Calculated properties

With LAK on r2SCAN geometries, we obtain for an O atom (neighbours Ga at 1.83 Å (which has 4 O), Zn at 2.05 Å (4 O), In at 2.31 Å (4 O), In at 2.60 Å (6 O); 3.31 Å from the defect) at an O vacancy holding one H (charge 0; as H on metal; the missing O was bonded to 2 In and 1 Ga; nearest metals In at 1.7 Å, In at 2.1 Å, Ga at 2.9 Å, Zn at 3.0 Å and Ga at 3.1 Å) in amorphous InGaZnO4 of low density (5.53 g/cm³) (remark: a learned potential made the glass; it may ionize in a larger cell; this form is never the stable one in HSE06) a s-orbital spin population in the atom's PAW sphere of 0.006 electrons and a p-electron spin moment of the atom within its PAW sphere of 0.043 electrons.